First-principles data

When VSc2Tl3S6 [C2/m] is calculated with r²SCAN, the magnetisation is 0.086 T. We ran r²SCAN on CsIrP2O8 [R-3] and found that its magnetisation is 0.13 T and its spin polarisation at Fermi level is -100 %. We ran r2SCAN+U on Li2Ni3F8 [C2/m] and found that its magnetisation is 0.48 T. We ran r2SCAN+U on ReNiSrO6 [C2] and found that its magnetisation is 0.097 T. We ran r2SCAN+U on Ni2La3RaO8 [Amm2] and found that its magnetisation is 0.18 T. When PuNp2Cs2Te6 [C2/m] is calculated with r2SCAN+rVV10, the magnetisation is 0.30 T and the spin polarisation at Fermi level is 100 %. When NiSc6P2 [P-62m] is calculated with r²SCAN, the magnetisation is 0.32 T and the spin polarisation at Fermi level is 56 %. When IrNiSrAs2 [I-4m2] is calculated with r²SCAN, the magnetisation is 0.12 T and the spin polarisation at Fermi level is 24 %.